Q: What does HSE06 with spin–orbit coupling give for electrons in YLiKF5 (space group No. 14)?
A: The peak relaxation-time-normalized power factor at 300 K is 3.3 ×10¹⁰ W/(m K² s), the peak relaxation-time-normalized power factor at 600 K is 9.4 ×10¹⁰ W/(m K² s) and the peak relaxation-time-normalized power factor at 900 K is 16 ×10¹⁰ W/(m K² s).

Task: estimate the r2SCAN with spin–orbit coupling result for holes in MgZnSi2As4 (space group I-4).
Answer: absolute Seebeck coefficient S(T = 900 K) at doping level N = 1e+18 cm⁻³ 669 μV K⁻¹, absolute Seebeck coefficient S(T = 900 K) at doping level N = 1e+19 cm⁻³ 472 μV K⁻¹, absolute Seebeck coefficient S(T = 900 K) at doping level N = 1e+20 cm⁻³ 286 μV K⁻¹ and absolute Seebeck coefficient S(T = 900 K) at doping level N = 1e+21 cm⁻³ 136 μV K⁻¹

Q: What does r2SCAN+U give for MnSbO4 (space group No. 65)?
A: The formation energy relative to the convex hull is 0.0 meV per atom, the theoretical density is 5.85 g/cc and the formation energy with SOC is -1.823 eV per atom.

Q: What does r²SCAN give for NaBa4Bi3O12 (space group Im-3m)?
A: The E_f is -1.99 eV per atom.